DFT results

## tin oxide (SnO), two-dimensional structure
rSCAN results
valence band maximum below the vacuum level: 5.84 eV

## Al4 S1 Se3, two-dimensional structure
DFT (r2SCAN) results
valence band maximum below the vacuum level: 6.11 eV

## Pt3CdSe4, sheet
DFT-PBE results
remark: doubtful
valence band maximum below the vacuum level: 5.56 eV

## Ge1 S1, two-dimensional structure, using the SnS cell parameters
DFT (LDA) results
valence band maximum below the vacuum level: 5.47 eV

## Ge1 Mg1 O4 Sn2, two-dimensional structure
HSE06@PBE results
remark: doubtful
valence band maximum below the vacuum level: 5.28 eV

## Bi1 Sb3 Se6, two-dimensional structure, both in-plane lattice constants changed by +1.5%
DFT-PBEsol results
valence band maximum below the vacuum level: 5.57 eV

## Bi1 Sb1 Se1 Te2, two-dimensional structure
DFT (LDA) results
valence band maximum below the vacuum level: 5.31 eV

## tungsten molybdenum selenide (WMoSe$_{4}$), two-dimensional structure
hybrid DFT (HSE06) results
valence band maximum below the vacuum level: 5.61 eV